Relaxed structures from a DFT study of an adlayer of NH2 on Ir(100)

They can include metastable forms and reference structures, such as a clean host or a free molecule. Learned potentials proposed many of the starting structures, and made any amorphous part.

A slab (H2Ir80N), relaxed in rev-vdW-DF2 with the first 48 atoms held:
83
Lattice="10.9144 0 0 0 10.9144 0 0 0 25" pbc="T T F"
Ir 0 0 6
Ir 2.729 0 6
Ir 5.457 0 6
Ir 8.186 0 6
Ir 0 2.729 6
Ir 2.729 2.729 6
Ir 5.457 2.729 6
Ir 8.186 2.729 6
Ir 0 5.457 6
Ir 2.729 5.457 6
Ir 5.457 5.457 6
Ir 8.186 5.457 6
Ir 0 8.186 6
Ir 2.729 8.186 6
Ir 5.457 8.186 6
Ir 8.186 8.186 6
Ir 1.364 1.364 7.929
Ir 4.093 1.364 7.929
Ir 6.822 1.364 7.929
Ir 9.55 1.364 7.929
Ir 1.364 4.093 7.929
Ir 4.093 4.093 7.929
Ir 6.822 4.093 7.929
Ir 9.55 4.093 7.929
Ir 1.364 6.822 7.929
Ir 4.093 6.822 7.929
Ir 6.822 6.822 7.929
Ir 9.55 6.822 7.929
Ir 1.364 9.55 7.929
Ir 4.093 9.55 7.929
Ir 6.822 9.55 7.929
Ir 9.55 9.55 7.929
Ir 0 0 9.859
Ir 2.729 0 9.859
Ir 5.457 0 9.859
Ir 8.186 0 9.859
Ir 0 2.729 9.859
Ir 2.729 2.729 9.859
Ir 5.457 2.729 9.859
Ir 8.186 2.729 9.859
Ir 0 5.457 9.859
Ir 2.729 5.457 9.859
Ir 5.457 5.457 9.859
Ir 8.186 5.457 9.859
Ir 0 8.186 9.859
Ir 2.729 8.186 9.859
Ir 5.457 8.186 9.859
Ir 8.186 8.186 9.859
Ir 1.374 1.371 11.83
Ir 4.093 1.362 11.83
Ir 6.812 1.371 11.83
Ir 9.55 1.366 11.82
Ir 1.374 4.086 11.83
Ir 4.093 4.096 11.83
Ir 6.812 4.086 11.83
Ir 9.55 4.091 11.82
Ir 1.358 6.821 11.81
Ir 4.093 6.822 11.813
Ir 6.828 6.821 11.81
Ir 9.55 6.82 11.818
Ir 4.093 9.549 11.813
Ir 1.358 9.551 11.81
Ir 6.828 9.551 11.81
Ir 9.55 9.552 11.818
Ir 8.192 2.729 13.642
Ir 10.908 2.729 13.642
Ir -0.001 5.46 13.64
Ir 2.726 5.479 13.633
Ir 5.46 5.479 13.633
Ir 8.187 5.46 13.64
Ir 0.002 8.186 13.636
Ir 2.727 8.186 13.633
Ir 5.459 8.185 13.633
Ir 8.184 8.186 13.636
Ir -0.001 10.911 13.64
Ir 2.726 10.892 13.632
Ir 5.46 10.892 13.632
Ir 8.187 10.911 13.64
Ir 2.682 2.728 13.728
Ir 5.503 2.728 13.728
N 4.093 2.723 15.258
H 4.093 1.879 15.835
H 4.093 3.562 15.844

A slab (H2Ir80N), relaxed in rev-vdW-DF2 with the first 48 atoms held:
83
Lattice="10.9144 0 0 0 10.9144 0 0 0 25" pbc="T T F"
Ir 0 0 6
Ir 2.729 0 6
Ir 5.457 0 6
Ir 8.186 0 6
Ir 0 2.729 6
Ir 2.729 2.729 6
Ir 5.457 2.729 6
Ir 8.186 2.729 6
Ir 0 5.457 6
Ir 2.729 5.457 6
Ir 5.457 5.457 6
Ir 8.186 5.457 6
Ir 0 8.186 6
Ir 2.729 8.186 6
Ir 5.457 8.186 6
Ir 8.186 8.186 6
Ir 1.364 1.364 7.929
Ir 4.093 1.364 7.929
Ir 6.822 1.364 7.929
Ir 9.55 1.364 7.929
Ir 1.364 4.093 7.929
Ir 4.093 4.093 7.929
Ir 6.822 4.093 7.929
Ir 9.55 4.093 7.929
Ir 1.364 6.822 7.929
Ir 4.093 6.822 7.929
Ir 6.822 6.822 7.929
Ir 9.55 6.822 7.929
Ir 1.364 9.55 7.929
Ir 4.093 9.55 7.929
Ir 6.822 9.55 7.929
Ir 9.55 9.55 7.929
Ir 0 0 9.859
Ir 2.729 0 9.859
Ir 5.457 0 9.859
Ir 8.186 0 9.859
Ir 0 2.729 9.859
Ir 2.729 2.729 9.859
Ir 5.457 2.729 9.859
Ir 8.186 2.729 9.859
Ir 0 5.457 9.859
Ir 2.729 5.457 9.859
Ir 5.457 5.457 9.859
Ir 8.186 5.457 9.859
Ir 0 8.186 9.859
Ir 2.729 8.186 9.859
Ir 5.457 8.186 9.859
Ir 8.186 8.186 9.859
Ir 4.095 1.367 11.83
Ir 6.824 1.37 11.812
Ir 9.558 1.367 11.812
Ir 1.361 4.085 11.812
Ir 4.098 4.095 11.812
Ir 6.826 4.097 11.816
Ir 9.548 4.095 11.814
Ir 1.359 6.819 11.812
Ir 4.096 6.83 11.812
Ir 6.824 6.819 11.814
Ir 9.546 6.817 11.816
Ir 1.361 9.547 11.829
Ir 6.813 9.547 11.812
Ir 9.548 9.545 11.812
Ir 1.391 1.338 11.859
Ir 4.067 9.577 11.86
Ir 5.495 0.006 13.64
Ir 8.185 0 13.632
Ir 5.466 2.737 13.638
Ir 8.19 2.728 13.638
Ir 10.913 2.73 13.638
Ir 2.735 2.766 13.64
Ir 0.001 5.453 13.638
Ir 2.729 5.457 13.632
Ir 5.456 5.461 13.638
Ir 8.186 5.457 13.639
Ir 2.722 8.148 13.64
Ir 5.459 8.184 13.638
Ir 8.182 8.187 13.638
Ir 10.906 8.178 13.638
Ir 10.877 10.908 13.64
Ir 2.729 0 13.763
N 2.722 10.903 15.682
H 3.326 0.59 16.241
H 2.118 10.291 16.23

A slab (H8Ir80N4), relaxed in rev-vdW-DF2 with the first 48 atoms held:
92
Lattice="10.9144 0 0 0 10.9144 0 0 0 25" pbc="T T F"
Ir 0 0 6
Ir 2.729 0 6
Ir 5.457 0 6
Ir 8.186 0 6
Ir 0 2.729 6
Ir 2.729 2.729 6
Ir 5.457 2.729 6
Ir 8.186 2.729 6
Ir 0 5.457 6
Ir 2.729 5.457 6
Ir 5.457 5.457 6
Ir 8.186 5.457 6
Ir 0 8.186 6
Ir 2.729 8.186 6
Ir 5.457 8.186 6
Ir 8.186 8.186 6
Ir 1.364 1.364 7.929
Ir 4.093 1.364 7.929
Ir 6.822 1.364 7.929
Ir 9.55 1.364 7.929
Ir 1.364 4.093 7.929
Ir 4.093 4.093 7.929
Ir 6.822 4.093 7.929
Ir 9.55 4.093 7.929
Ir 1.364 6.822 7.929
Ir 4.093 6.822 7.929
Ir 6.822 6.822 7.929
Ir 9.55 6.822 7.929
Ir 1.364 9.55 7.929
Ir 4.093 9.55 7.929
Ir 6.822 9.55 7.929
Ir 9.55 9.55 7.929
Ir 0 0 9.859
Ir 2.729 0 9.859
Ir 5.457 0 9.859
Ir 8.186 0 9.859
Ir 0 2.729 9.859
Ir 2.729 2.729 9.859
Ir 5.457 2.729 9.859
Ir 8.186 2.729 9.859
Ir 0 5.457 9.859
Ir 2.729 5.457 9.859
Ir 5.457 5.457 9.859
Ir 8.186 5.457 9.859
Ir 0 8.186 9.859
Ir 2.729 8.186 9.859
Ir 5.457 8.186 9.859
Ir 8.186 8.186 9.859
Ir 1.364 1.365 11.814
Ir 4.093 1.364 11.825
Ir 6.822 1.365 11.814
Ir 9.55 1.366 11.825
Ir 1.364 4.094 11.814
Ir 4.093 4.094 11.825
Ir 6.822 4.094 11.814
Ir 9.55 4.093 11.825
Ir 1.364 6.822 11.814
Ir 4.093 6.821 11.825
Ir 6.822 6.822 11.814
Ir 9.55 6.823 11.825
Ir 9.55 9.55 11.825
Ir 1.364 9.551 11.814
Ir 4.093 9.551 11.825
Ir 6.822 9.551 11.814
Ir 2.725 0.001 13.622
Ir 5.461 0.001 13.621
Ir 0.004 2.73 13.621
Ir 8.182 2.73 13.622
Ir 2.725 5.458 13.622
Ir 5.461 5.458 13.621
Ir 0.004 8.187 13.621
Ir 8.182 8.187 13.621
Ir 0.052 0.001 13.718
Ir 8.133 0.001 13.718
Ir 2.676 2.729 13.718
Ir 5.51 2.729 13.718
Ir 0.052 5.458 13.718
Ir 8.134 5.458 13.718
Ir 2.676 8.187 13.718
Ir 5.51 8.187 13.718
N 9.55 0.004 15.243
N 4.093 2.731 15.243
N 9.55 5.461 15.244
N 4.093 8.188 15.242
H 9.55 0.851 15.816
H 4.093 1.887 15.82
H 4.093 3.577 15.817
H 9.55 4.618 15.822
H 9.55 6.308 15.817
H 4.093 7.345 15.819
H 4.093 9.034 15.817
H 9.55 10.076 15.822

A slab (H8Ir80N4), relaxed in rev-vdW-DF2 with the first 48 atoms held:
92
Lattice="10.9144 0 0 0 10.9144 0 0 0 25" pbc="T T F"
Ir 0 0 6
Ir 2.729 0 6
Ir 5.457 0 6
Ir 8.186 0 6
Ir 0 2.729 6
Ir 2.729 2.729 6
Ir 5.457 2.729 6
Ir 8.186 2.729 6
Ir 0 5.457 6
Ir 2.729 5.457 6
Ir 5.457 5.457 6
Ir 8.186 5.457 6
Ir 0 8.186 6
Ir 2.729 8.186 6
Ir 5.457 8.186 6
Ir 8.186 8.186 6
Ir 1.364 1.364 7.929
Ir 4.093 1.364 7.929
Ir 6.822 1.364 7.929
Ir 9.55 1.364 7.929
Ir 1.364 4.093 7.929
Ir 4.093 4.093 7.929
Ir 6.822 4.093 7.929
Ir 9.55 4.093 7.929
Ir 1.364 6.822 7.929
Ir 4.093 6.822 7.929
Ir 6.822 6.822 7.929
Ir 9.55 6.822 7.929
Ir 1.364 9.55 7.929
Ir 4.093 9.55 7.929
Ir 6.822 9.55 7.929
Ir 9.55 9.55 7.929
Ir 0 0 9.859
Ir 2.729 0 9.859
Ir 5.457 0 9.859
Ir 8.186 0 9.859
Ir 0 2.729 9.859
Ir 2.729 2.729 9.859
Ir 5.457 2.729 9.859
Ir 8.186 2.729 9.859
Ir 0 5.457 9.859
Ir 2.729 5.457 9.859
Ir 5.457 5.457 9.859
Ir 8.186 5.457 9.859
Ir 0 8.186 9.859
Ir 2.729 8.186 9.859
Ir 5.457 8.186 9.859
Ir 8.186 8.186 9.859
Ir 1.364 1.374 11.825
Ir 4.093 1.364 11.811
Ir 6.821 1.374 11.825
Ir 9.55 1.364 11.811
Ir 1.364 4.083 11.826
Ir 4.093 4.093 11.812
Ir 6.822 4.083 11.826
Ir 9.55 4.093 11.812
Ir 1.364 6.822 11.812
Ir 4.093 6.831 11.826
Ir 6.821 6.822 11.812
Ir 9.55 6.831 11.826
Ir 4.093 9.54 11.825
Ir 9.55 9.54 11.825
Ir 1.364 9.55 11.811
Ir 6.821 9.55 11.811
Ir -0.001 0 13.619
Ir 2.729 0 13.619
Ir 5.457 0 13.619
Ir 8.186 0 13.619
Ir 0 5.457 13.62
Ir 2.728 5.457 13.62
Ir 5.457 5.457 13.62
Ir 8.186 5.457 13.62
Ir 0.043 2.728 13.721
Ir 2.685 2.729 13.722
Ir 5.501 2.729 13.721
Ir 8.142 2.728 13.721
Ir 2.772 8.186 13.721
Ir 5.415 8.186 13.721
Ir 8.23 8.186 13.722
Ir 10.869 8.186 13.722
N 4.093 2.726 15.249
N 9.55 2.727 15.249
N 1.364 8.188 15.248
N 6.822 8.188 15.249
H 4.093 1.88 15.822
H 9.55 1.881 15.824
H 4.093 3.57 15.825
H 9.55 3.572 15.824
H 1.364 7.343 15.824
H 6.822 7.343 15.825
H 1.364 9.033 15.823
H 6.822 9.034 15.824

A slab (H8Ir80N4), relaxed in rev-vdW-DF2 with the first 48 atoms held:
92
Lattice="10.9144 0 0 0 10.9144 0 0 0 25" pbc="T T F"
Ir 0 0 6
Ir 2.729 0 6
Ir 5.457 0 6
Ir 8.186 0 6
Ir 0 2.729 6
Ir 2.729 2.729 6
Ir 5.457 2.729 6
Ir 8.186 2.729 6
Ir 0 5.457 6
Ir 2.729 5.457 6
Ir 5.457 5.457 6
Ir 8.186 5.457 6
Ir 0 8.186 6
Ir 2.729 8.186 6
Ir 5.457 8.186 6
Ir 8.186 8.186 6
Ir 1.364 1.364 7.929
Ir 4.093 1.364 7.929
Ir 6.822 1.364 7.929
Ir 9.55 1.364 7.929
Ir 1.364 4.093 7.929
Ir 4.093 4.093 7.929
Ir 6.822 4.093 7.929
Ir 9.55 4.093 7.929
Ir 1.364 6.822 7.929
Ir 4.093 6.822 7.929
Ir 6.822 6.822 7.929
Ir 9.55 6.822 7.929
Ir 1.364 9.55 7.929
Ir 4.093 9.55 7.929
Ir 6.822 9.55 7.929
Ir 9.55 9.55 7.929
Ir 0 0 9.859
Ir 2.729 0 9.859
Ir 5.457 0 9.859
Ir 8.186 0 9.859
Ir 0 2.729 9.859
Ir 2.729 2.729 9.859
Ir 5.457 2.729 9.859
Ir 8.186 2.729 9.859
Ir 0 5.457 9.859
Ir 2.729 5.457 9.859
Ir 5.457 5.457 9.859
Ir 8.186 5.457 9.859
Ir 0 8.186 9.859
Ir 2.729 8.186 9.859
Ir 5.457 8.186 9.859
Ir 8.186 8.186 9.859
Ir 1.372 1.363 11.818
Ir 4.087 1.361 11.82
Ir 6.816 1.366 11.819
Ir 9.557 1.366 11.814
Ir 1.372 4.095 11.818
Ir 4.087 4.096 11.82
Ir 6.817 4.091 11.819
Ir 9.557 4.091 11.814
Ir 1.354 6.819 11.808
Ir 4.102 6.829 11.819
Ir 6.831 6.815 11.817
Ir 9.539 6.827 11.832
Ir 4.102 9.543 11.819
Ir 9.539 9.545 11.832
Ir 1.354 9.552 11.808
Ir 6.831 9.556 11.817
Ir 5.452 0 13.621
Ir 0.006 2.729 13.618
Ir 8.187 2.729 13.618
Ir 2.73 5.476 13.629
Ir 5.452 5.457 13.621
Ir 0.012 8.186 13.622
Ir 2.721 8.186 13.631
Ir 2.73 10.896 13.629
Ir 0.059 0.004 13.718
Ir 8.136 0.022 13.713
Ir 2.681 2.729 13.718
Ir 5.501 2.729 13.715
Ir 8.136 5.435 13.713
Ir 0.059 5.453 13.718
Ir 5.402 8.186 13.715
Ir 8.223 8.186 13.708
N 9.554 0.011 15.241
N 4.09 2.729 15.247
N 9.554 5.446 15.241
N 6.814 8.186 15.248
H 9.563 0.856 15.818
H 4.09 1.884 15.823
H 4.091 3.574 15.823
H 9.563 4.602 15.818
H 9.571 6.291 15.816
H 6.788 7.341 15.824
H 6.788 9.031 15.824
H 9.571 10.08 15.816

A slab (H8Ir80N4), relaxed in rev-vdW-DF2 with the first 48 atoms held:
92
Lattice="10.9144 0 0 0 10.9144 0 0 0 25" pbc="T T F"
Ir 0 0 6
Ir 2.729 0 6
Ir 5.457 0 6
Ir 8.186 0 6
Ir 0 2.729 6
Ir 2.729 2.729 6
Ir 5.457 2.729 6
Ir 8.186 2.729 6
Ir 0 5.457 6
Ir 2.729 5.457 6
Ir 5.457 5.457 6
Ir 8.186 5.457 6
Ir 0 8.186 6
Ir 2.729 8.186 6
Ir 5.457 8.186 6
Ir 8.186 8.186 6
Ir 1.364 1.364 7.929
Ir 4.093 1.364 7.929
Ir 6.822 1.364 7.929
Ir 9.55 1.364 7.929
Ir 1.364 4.093 7.929
Ir 4.093 4.093 7.929
Ir 6.822 4.093 7.929
Ir 9.55 4.093 7.929
Ir 1.364 6.822 7.929
Ir 4.093 6.822 7.929
Ir 6.822 6.822 7.929
Ir 9.55 6.822 7.929
Ir 1.364 9.55 7.929
Ir 4.093 9.55 7.929
Ir 6.822 9.55 7.929
Ir 9.55 9.55 7.929
Ir 0 0 9.859
Ir 2.729 0 9.859
Ir 5.457 0 9.859
Ir 8.186 0 9.859
Ir 0 2.729 9.859
Ir 2.729 2.729 9.859
Ir 5.457 2.729 9.859
Ir 8.186 2.729 9.859
Ir 0 5.457 9.859
Ir 2.729 5.457 9.859
Ir 5.457 5.457 9.859
Ir 8.186 5.457 9.859
Ir 0 8.186 9.859
Ir 2.729 8.186 9.859
Ir 5.457 8.186 9.859
Ir 8.186 8.186 9.859
Ir 1.364 1.373 11.839
Ir 4.076 1.359 11.826
Ir 6.822 1.373 11.827
Ir 9.567 1.359 11.826
Ir 1.364 4.087 11.827
Ir 4.092 4.094 11.811
Ir 6.821 4.083 11.824
Ir 9.551 4.095 11.811
Ir 1.365 6.822 11.795
Ir 4.108 6.828 11.81
Ir 6.821 6.822 11.811
Ir 9.535 6.827 11.81
Ir 1.364 9.544 11.809
Ir 4.093 9.549 11.825
Ir 9.55 9.549 11.825
Ir 6.822 9.554 11.813
Ir 5.462 0.001 13.623
Ir 8.181 0.001 13.623
Ir 0.001 5.477 13.623
Ir 2.727 5.477 13.623
Ir 5.458 5.459 13.617
Ir 8.185 5.459 13.617
Ir 0.004 8.165 13.623
Ir 2.724 8.165 13.623
Ir 2.686 2.75 13.722
Ir 5.504 2.734 13.721
Ir 8.139 2.734 13.721
Ir 0.042 2.75 13.722
Ir 5.413 8.186 13.712
Ir 8.23 8.186 13.713
Ir 2.776 10.888 13.716
Ir 10.867 10.888 13.716
N 6.821 8.179 15.245
N 4.096 2.752 15.251
N 9.547 2.751 15.251
N 1.364 10.877 15.25
H 1.364 0.806 15.829
H 4.115 1.909 15.83
H 9.53 1.908 15.829
H 4.104 3.599 15.822
H 9.54 3.598 15.823
H 6.821 7.332 15.818
H 6.821 9.021 15.825
H 1.364 10.031 15.825

A slab (H12Ir80N6), relaxed in rev-vdW-DF2 with the first 48 atoms held:
98
Lattice="10.9144 0 0 0 10.9144 0 0 0 25" pbc="T T F"
Ir 0 0 6
Ir 2.729 0 6
Ir 5.457 0 6
Ir 8.186 0 6
Ir 0 2.729 6
Ir 2.729 2.729 6
Ir 5.457 2.729 6
Ir 8.186 2.729 6
Ir 0 5.457 6
Ir 2.729 5.457 6
Ir 5.457 5.457 6
Ir 8.186 5.457 6
Ir 0 8.186 6
Ir 2.729 8.186 6
Ir 5.457 8.186 6
Ir 8.186 8.186 6
Ir 1.364 1.364 7.929
Ir 4.093 1.364 7.929
Ir 6.822 1.364 7.929
Ir 9.55 1.364 7.929
Ir 1.364 4.093 7.929
Ir 4.093 4.093 7.929
Ir 6.822 4.093 7.929
Ir 9.55 4.093 7.929
Ir 1.364 6.822 7.929
Ir 4.093 6.822 7.929
Ir 6.822 6.822 7.929
Ir 9.55 6.822 7.929
Ir 1.364 9.55 7.929
Ir 4.093 9.55 7.929
Ir 6.822 9.55 7.929
Ir 9.55 9.55 7.929
Ir 0 0 9.859
Ir 2.729 0 9.859
Ir 5.457 0 9.859
Ir 8.186 0 9.859
Ir 0 2.729 9.859
Ir 2.729 2.729 9.859
Ir 5.457 2.729 9.859
Ir 8.186 2.729 9.859
Ir 0 5.457 9.859
Ir 2.729 5.457 9.859
Ir 5.457 5.457 9.859
Ir 8.186 5.457 9.859
Ir 0 8.186 9.859
Ir 2.729 8.186 9.859
Ir 5.457 8.186 9.859
Ir 8.186 8.186 9.859
Ir 1.364 1.372 11.831
Ir 4.093 1.356 11.817
Ir 6.822 1.372 11.831
Ir 9.55 1.356 11.817
Ir 1.364 4.086 11.831
Ir 4.093 4.103 11.818
Ir 6.822 4.086 11.831
Ir 9.55 4.103 11.818
Ir 1.364 6.824 11.8
Ir 4.093 6.814 11.807
Ir 6.822 6.824 11.8
Ir 9.55 6.814 11.807
Ir 1.364 9.548 11.8
Ir 6.822 9.548 11.8
Ir 4.093 9.558 11.807
Ir 9.55 9.558 11.807
Ir 2.731 8.187 13.606
Ir 5.455 8.187 13.606
Ir 8.188 8.187 13.606
Ir 10.912 8.187 13.606
Ir 0.043 2.729 13.708
Ir 2.685 2.729 13.708
Ir 5.5 2.729 13.708
Ir 8.143 2.729 13.708
Ir 2.776 5.482 13.708
Ir 5.409 5.482 13.708
Ir 8.234 5.482 13.708
Ir 10.866 5.482 13.708
Ir 2.776 10.891 13.708
Ir 5.409 10.891 13.708
Ir 8.234 10.891 13.708
Ir 10.866 10.891 13.708
N 4.093 2.73 15.248
N 9.55 2.73 15.248
N 1.364 5.489 15.237
N 6.821 5.489 15.237
N 1.364 10.885 15.237
N 6.821 10.885 15.237
H 1.364 0.817 15.811
H 6.821 0.817 15.811
H 4.093 1.883 15.822
H 9.55 1.883 15.822
H 4.093 3.579 15.82
H 9.55 3.579 15.82
H 1.363 4.643 15.812
H 6.821 4.643 15.812
H 1.363 6.338 15.806
H 6.821 6.338 15.806
H 1.363 10.036 15.807
H 6.821 10.036 15.807

A slab (H12Ir80N6), relaxed in rev-vdW-DF2 with the first 48 atoms held:
98
Lattice="10.9144 0 0 0 10.9144 0 0 0 25" pbc="T T F"
Ir 0 0 6
Ir 2.729 0 6
Ir 5.457 0 6
Ir 8.186 0 6
Ir 0 2.729 6
Ir 2.729 2.729 6
Ir 5.457 2.729 6
Ir 8.186 2.729 6
Ir 0 5.457 6
Ir 2.729 5.457 6
Ir 5.457 5.457 6
Ir 8.186 5.457 6
Ir 0 8.186 6
Ir 2.729 8.186 6
Ir 5.457 8.186 6
Ir 8.186 8.186 6
Ir 1.364 1.364 7.929
Ir 4.093 1.364 7.929
Ir 6.822 1.364 7.929
Ir 9.55 1.364 7.929
Ir 1.364 4.093 7.929
Ir 4.093 4.093 7.929
Ir 6.822 4.093 7.929
Ir 9.55 4.093 7.929
Ir 1.364 6.822 7.929
Ir 4.093 6.822 7.929
Ir 6.822 6.822 7.929
Ir 9.55 6.822 7.929
Ir 1.364 9.55 7.929
Ir 4.093 9.55 7.929
Ir 6.822 9.55 7.929
Ir 9.55 9.55 7.929
Ir 0 0 9.859
Ir 2.729 0 9.859
Ir 5.457 0 9.859
Ir 8.186 0 9.859
Ir 0 2.729 9.859
Ir 2.729 2.729 9.859
Ir 5.457 2.729 9.859
Ir 8.186 2.729 9.859
Ir 0 5.457 9.859
Ir 2.729 5.457 9.859
Ir 5.457 5.457 9.859
Ir 8.186 5.457 9.859
Ir 0 8.186 9.859
Ir 2.729 8.186 9.859
Ir 5.457 8.186 9.859
Ir 8.186 8.186 9.859
Ir 1.364 1.377 11.813
Ir 4.078 1.359 11.816
Ir 6.822 1.37 11.81
Ir 9.565 1.359 11.815
Ir 1.364 4.087 11.81
Ir 4.108 4.099 11.816
Ir 6.821 4.081 11.813
Ir 9.535 4.099 11.816
Ir 1.364 6.827 11.81
Ir 4.108 6.816 11.815
Ir 6.821 6.834 11.813
Ir 9.535 6.816 11.816
Ir 1.364 9.538 11.813
Ir 6.822 9.545 11.81
Ir 4.078 9.556 11.816
Ir 9.565 9.556 11.816
Ir 5.464 0 13.611
Ir 8.179 0 13.611
Ir 0.007 5.457 13.611
Ir 2.721 5.457 13.611
Ir 2.772 0 13.698
Ir 10.87 0 13.698
Ir 0.048 2.746 13.706
Ir 2.681 2.746 13.706
Ir 5.505 2.712 13.707
Ir 8.138 2.712 13.706
Ir 5.413 5.458 13.698
Ir 8.23 5.457 13.698
Ir 0.048 8.169 13.707
Ir 2.681 8.169 13.706
Ir 5.505 8.203 13.706
Ir 8.138 8.203 13.706
N 1.364 -0.001 15.242
N 4.093 2.728 15.236
N 9.55 2.728 15.236
N 6.821 5.456 15.242
N 4.093 8.185 15.236
N 9.55 8.185 15.236
H 1.364 0.846 15.817
H 4.105 1.879 15.806
H 9.539 1.879 15.807
H 4.082 3.574 15.81
H 9.562 3.575 15.808
H 6.821 4.608 15.814
H 6.821 6.303 15.817
H 4.081 7.337 15.807
H 9.562 7.336 15.806
H 4.104 9.032 15.808
H 9.539 9.031 15.81
H 1.364 10.065 15.814

A slab (H12Ir80N6), relaxed in rev-vdW-DF2 with the first 48 atoms held:
98
Lattice="10.9144 0 0 0 10.9144 0 0 0 25" pbc="T T F"
Ir 0 0 6
Ir 2.729 0 6
Ir 5.457 0 6
Ir 8.186 0 6
Ir 0 2.729 6
Ir 2.729 2.729 6
Ir 5.457 2.729 6
Ir 8.186 2.729 6
Ir 0 5.457 6
Ir 2.729 5.457 6
Ir 5.457 5.457 6
Ir 8.186 5.457 6
Ir 0 8.186 6
Ir 2.729 8.186 6
Ir 5.457 8.186 6
Ir 8.186 8.186 6
Ir 1.364 1.364 7.929
Ir 4.093 1.364 7.929
Ir 6.822 1.364 7.929
Ir 9.55 1.364 7.929
Ir 1.364 4.093 7.929
Ir 4.093 4.093 7.929
Ir 6.822 4.093 7.929
Ir 9.55 4.093 7.929
Ir 1.364 6.822 7.929
Ir 4.093 6.822 7.929
Ir 6.822 6.822 7.929
Ir 9.55 6.822 7.929
Ir 1.364 9.55 7.929
Ir 4.093 9.55 7.929
Ir 6.822 9.55 7.929
Ir 9.55 9.55 7.929
Ir 0 0 9.859
Ir 2.729 0 9.859
Ir 5.457 0 9.859
Ir 8.186 0 9.859
Ir 0 2.729 9.859
Ir 2.729 2.729 9.859
Ir 5.457 2.729 9.859
Ir 8.186 2.729 9.859
Ir 0 5.457 9.859
Ir 2.729 5.457 9.859
Ir 5.457 5.457 9.859
Ir 8.186 5.457 9.859
Ir 0 8.186 9.859
Ir 2.729 8.186 9.859
Ir 5.457 8.186 9.859
Ir 8.186 8.186 9.859
Ir 1.364 1.357 11.835
Ir 4.093 1.371 11.835
Ir 6.821 1.357 11.836
Ir 9.551 1.371 11.835
Ir 1.361 4.097 11.806
Ir 4.1 4.088 11.827
Ir 6.818 4.097 11.806
Ir 9.557 4.089 11.827
Ir 1.365 6.821 11.798
Ir 4.092 6.822 11.798
Ir 6.822 6.821 11.798
Ir 9.549 6.822 11.798
Ir 4.096 9.546 11.806
Ir 9.554 9.546 11.806
Ir 1.357 9.554 11.827
Ir 6.815 9.555 11.827
Ir 2.729 5.47 13.605
Ir 8.186 5.471 13.605
Ir 2.729 8.172 13.604
Ir 8.185 8.172 13.605
Ir 5.414 2.744 13.715
Ir 10.871 2.744 13.715
Ir 2.773 2.753 13.715
Ir 8.231 2.753 13.715
Ir 0.002 5.435 13.694
Ir 5.46 5.435 13.694
Ir 5.455 8.207 13.693
Ir 10.913 8.207 13.693
Ir 0.043 10.899 13.715
Ir 2.683 10.89 13.715
Ir 5.5 10.898 13.715
Ir 8.142 10.891 13.715
N 4.089 0.002 15.249
N 9.546 -0.001 15.25
N 1.368 2.729 15.25
N 6.826 2.729 15.249
N 0 6.822 15.249
N 5.457 6.822 15.249
H 4.089 0.858 15.81
H 9.546 0.856 15.81
H 1.369 1.873 15.809
H 6.825 1.872 15.808
H 1.365 3.566 15.836
H 6.822 3.566 15.836
H 0.848 6.835 15.82
H 4.609 6.808 15.818
H 6.304 6.835 15.821
H 10.067 6.809 15.82
H 4.092 10.079 15.836
H 9.55 10.077 15.836

A slab (H12Ir80N6), relaxed in rev-vdW-DF2 with the first 48 atoms held:
98
Lattice="10.9144 0 0 0 10.9144 0 0 0 25" pbc="T T F"
Ir 0 0 6
Ir 2.729 0 6
Ir 5.457 0 6
Ir 8.186 0 6
Ir 0 2.729 6
Ir 2.729 2.729 6
Ir 5.457 2.729 6
Ir 8.186 2.729 6
Ir 0 5.457 6
Ir 2.729 5.457 6
Ir 5.457 5.457 6
Ir 8.186 5.457 6
Ir 0 8.186 6
Ir 2.729 8.186 6
Ir 5.457 8.186 6
Ir 8.186 8.186 6
Ir 1.364 1.364 7.929
Ir 4.093 1.364 7.929
Ir 6.822 1.364 7.929
Ir 9.55 1.364 7.929
Ir 1.364 4.093 7.929
Ir 4.093 4.093 7.929
Ir 6.822 4.093 7.929
Ir 9.55 4.093 7.929
Ir 1.364 6.822 7.929
Ir 4.093 6.822 7.929
Ir 6.822 6.822 7.929
Ir 9.55 6.822 7.929
Ir 1.364 9.55 7.929
Ir 4.093 9.55 7.929
Ir 6.822 9.55 7.929
Ir 9.55 9.55 7.929
Ir 0 0 9.859
Ir 2.729 0 9.859
Ir 5.457 0 9.859
Ir 8.186 0 9.859
Ir 0 2.729 9.859
Ir 2.729 2.729 9.859
Ir 5.457 2.729 9.859
Ir 8.186 2.729 9.859
Ir 0 5.457 9.859
Ir 2.729 5.457 9.859
Ir 5.457 5.457 9.859
Ir 8.186 5.457 9.859
Ir 0 8.186 9.859
Ir 2.729 8.186 9.859
Ir 5.457 8.186 9.859
Ir 8.186 8.186 9.859
Ir 1.359 1.354 11.811
Ir 4.098 1.376 11.808
Ir 6.823 1.369 11.79
Ir 9.552 1.358 11.812
Ir 1.369 4.09 11.837
Ir 4.09 4.079 11.833
Ir 6.822 4.106 11.824
Ir 9.548 4.094 11.815
Ir 1.359 6.824 11.837
Ir 4.095 6.82 11.815
Ir 6.821 6.808 11.824
Ir 9.553 6.836 11.833
Ir 6.82 9.546 11.79
Ir 9.545 9.539 11.808
Ir 1.37 9.56 11.811
Ir 4.091 9.556 11.812
Ir 5.47 0.001 13.598
Ir 10.904 2.715 13.624
Ir 2.739 8.199 13.624
Ir 8.173 10.913 13.598
Ir 10.897 0.046 13.702
Ir 2.722 2.744 13.698
Ir 5.436 2.708 13.692
Ir 8.239 2.704 13.7
Ir 0.047 5.447 13.719
Ir 2.681 5.467 13.719
Ir 5.499 5.459 13.71
Ir 8.144 5.455 13.71
Ir 0.006 8.17 13.699
Ir 5.404 8.21 13.7
Ir 8.207 8.206 13.692
Ir 2.746 10.868 13.702
N 6.837 2.7 15.243
N 9.547 5.432 15.248
N 4.095 5.481 15.248
N 6.805 8.214 15.243
N 2.71 1.343 15.251
N 0.018 9.571 15.251
H 3.545 1.339 15.839
H 1.852 1.358 15.808
H 6.849 1.85 15.811
H 6.838 3.545 15.819
H 4.069 4.642 15.831
H 9.571 4.577 15.808
H 4.071 6.336 15.809
H 9.573 6.27 15.832
H 6.805 7.368 15.818
H 6.794 9.063 15.812
H 0.875 9.556 15.809
H 10.096 9.574 15.839
